* rhombohedral Li<sub>2</sub>TlAsI<sub>6</sub> [R-3]: DFT (r2SCAN) stiffness matrix element C13 6.73 GPa, stiffness matrix element C33 14.57 GPa, stiffness matrix element C44 6.21 GPa, ν<sub>VRH</sub> 0.252, longitudinal sound velocity v<sub>l</sub> (polycrystalline) 2.200 km/s, v<sub>t</sub> (polycrystal) 1.266 km/s
* Au2HgSnS2Te2 [Fmm2]: DFT (r2SCAN) (remark: doubtful: the gap is so narrow that the bands may be crossed or inverted) theoretical bandgap energy 0.04 eV
* orthorhombic potassium uranium oxide (K<sub>2</sub>UO<sub>4</sub>) [Cmmm]: SevenNet-l3i5 (machine-learned potential) ΔH<sub>f</sub> -2.63 eV/atom; vs experiment: K2UO4 (I4/mmm): formation enthalpy -1921.3 kJ/mol (298 K)
* monoclinic tantalum oxide (Ta<sub>2</sub>O<sub>5</sub>) [C2/m], uniaxial [001] strain of +1.6%: DFT (r2SCAN) (remark: doubtful: it relaxed to a cell whose proportions differ from the given one's by over 8%) conduction-band effective mass 0.76 m0
* tetragonal LiZnBN<sub>2</sub> [I-4m2]: DFT (LDA) bulk modulus B<sub>0</sub> 107 GPa
* tetragonal beryllium mercury telluride (BeHg<sub>3</sub>Te<sub>4</sub>) [I-42m]: DFT (r2SCAN) modulus of rigidity (Hill average) 18.22 GPa, Hill-averaged Young's modulus 48.07 GPa, stiffness matrix element C11 59.91 GPa, stiffness matrix element C12 36.68 GPa, stiffness matrix element C13 36.77 GPa
* trigonal Ti<sub>4</sub>W<sub>5</sub> intermetallic [P-3m1]: hybrid DFT (HSE06) volume per atom 16.0 Å³ per atom
* hexagonal lutetium bromide (LuBr<sub>3</sub>) [P6<sub>3</sub>/m]: HSE06+D3 theoretical bandgap energy 4.59 eV
* tetragonal HfPdAu intermetallic [I4mm]: DFT (LDA) DOS near E<sub>F</sub> (about ±0.2 eV) 0.366 states/eV per atom, average v<sub>F</sub> 5.608 10⁵ m/s
* tetragonal TiGeO<sub>4</sub> [I-4m2]: SevenNet-l3i5+D3(BJ) (machine-learned potential) stiffness matrix element C44 53.00 GPa, ν<sub>VRH</sub> 0.350, longitudinal sound velocity v<sub>l</sub> (polycrystalline) 7.568 km/s, v<sub>t</sub> (polycrystal) 3.634 km/s, Θ<sub>D</sub> (elastic) 543.5 K
* C3H5NSe2 [P-1]: r²SCAN+D3(BJ) ΔH<sub>f</sub> -0.02 eV/atom
* wolframite-type GaTaO<sub>4</sub> [P2/c]: DFT (PBEsol) Θ<sub>D</sub> (elastic) 499.7 K
* tetragonal Co<sub>2</sub>Fe intermetallic [I4/mcm]: DFT (PBEsol) volume per atom 11.0 Å³ per atom
* trigonal Mo<sub>2</sub>SSe<sub>3</sub> [P3m1], biaxial ε<sub>∥</sub> = +3%, (0001) plane: GFN1-xTB (tight binding) (remark: doubtful: it relaxed to a cell whose proportions differ from the given one's by over 8%) wavenumber of the lowest-lying optical phonon at the Brillouin zone centre (negative if imaginary) 12.90 cm-1
* tetragonal WPd<sub>4</sub> intermetallic [I4/m], in the WNi<sub>4</sub> lattice: DFT (r2SCAN) DOS near E<sub>F</sub> (about ±0.2 eV) 0.536 states/eV per atom
* rhombohedral GaAl<sub>2</sub>B<sub>2</sub>As<sub>5</sub> [R3m]: DFT (r2SCAN) hole effective mass (harmonic mean over directions) 0.196 m0
* tetragonal francium rubidium tantalum telluride (FrRb<sub>2</sub>TaTe<sub>4</sub>) [P-42c], P222 site ordering, fraction of unlike pairs = 33%: hybrid DFT (HSE06) theoretical bandgap energy 2.13 eV
* trigonal MoPtSe<sub>2</sub>Te<sub>2</sub> [P-3m1], in the HfPtSe<sub>2</sub>Te<sub>2</sub> lattice: r²SCAN+rVV10 (remark: doubtful: the average over energy may be far from the value at the Fermi level itself, and can even change the other way) DOS near E<sub>F</sub> (about ±0.2 eV) 0.423 states/eV per atom
* wurtzite CdSe [P6<sub>3</sub>mc]: optB88-vdW conduction-band effective mass 0.05 m0; vs experiment: electron mass 0.13 m_e (at Γ)
* trigonal lead cadmium tin selenide (Pb<sub>2</sub>Cd<sub>3</sub>SnSe<sub>6</sub>) [P3m1]: DFT (PBEsol) ΔH<sub>f</sub> -0.49 eV/atom
* CoPtAl2 [P21], +1.5% uniaxial strain along [100], other dimensions held: hybrid DFT (HSE06) DOS near E<sub>F</sub> (about ±0.2 eV) 0.168 states/eV per atom, near-E<sub>F</sub> spin polarization -43.22 %, maximum site-projected spin moment 1.555 Bohr magnetons
* orthorhombic lead magnesium tin selenide (PbMgSn<sub>2</sub>Se<sub>4</sub>) [Cmmm]: TM volume per atom 25.4 Å³ per atom
* trigonal magnesium copper zinc phosphide (Mg<sub>3</sub>Cu<sub>2</sub>Zn<sub>2</sub>P<sub>4</sub>) [P-3m1], uniaxial [11-20] strain of -0.8%: PET-MAD-S 1.6 (machine-learned potential) volume per atom 16.2 Å³ per atom
* monoclinic nickel indium telluride (Ni<sub>3</sub>In<sub>2</sub>Te<sub>2</sub>) [C2/m]: vdW-DF-C09 DOS near E<sub>F</sub> (about ±0.2 eV) 0.492 states/eV per atom